Simulation summary

The Cl_C-Al_Si complex in 4H-carborundum (#186) (4H polytype, charge -2, on the C site with 4 Si at 1.88 to 1.90 Å and the Si site with 4 C at 1.88 to 1.89 Å, atom: Cl with 3 Si at 2.15 to 2.61 Å and 1 Al at 2.23 Å, part of the defect) was studied in r2SCAN ΔSCF (remark: such values missed their lab check, which had only other elements), where its Cl 2p core-level binding energy shift relative to substitutional Cl on the C site in charge state +3 equals -3.00 eV, its Cl 2p initial-state CLS vs. Cl_C (q = +3) equals -3.22 eV and its Cl 2p XPS shift due to final-state effects (referenced to chlorine substituting for carbon in the +3 charge state) equals 0.22 eV. Within r2SCAN ΔSCF, the Ge_Zr-Cl_O complex in monoclinic zirconium oxide (#14) (charge -1, on the O site with 3 Zr at 2.05 to 2.16 Å, atom: Cl with 4 Zr at 2.40 to 3.24 Å, 1 Ge at 2.49 Å and 6 O at 2.74 to 2.97 Å, part of the defect) (remark: such values missed their lab check, which had only other elements) is found to have a Cl 2p core-level binding energy shift relative to substitutional Cl on the O site in charge state +1 of -1.00 eV, a Cl 2p initial-state CLS vs. Cl_O (q = +1) of -0.82 eV and a Cl 2p XPS shift due to final-state effects (referenced to chlorine substituting for oxygen in the +1 charge state) of -0.18 eV. The In_Cd-Cl_Te complex in cadmium(II) telluride (CdTe) (charge 0, atom: Cl with 3 Cd at 2.75 to 2.76 Å and 1 In at 3.31 Å, part of the defect) was studied in r2SCAN ΔSCF (remark: such values missed their lab check, which had only other elements), where its Cl 2p core-level binding energy shift relative to substitutional Cl on the Te site in charge state +1 equals -0.56 eV, its Cl 2p initial-state CLS vs. Cl_Te (q = +1) equals -0.55 eV and its Cl 2p XPS shift due to final-state effects (referenced to chlorine substituting for tellurium in the +1 charge state) equals -0.01 eV.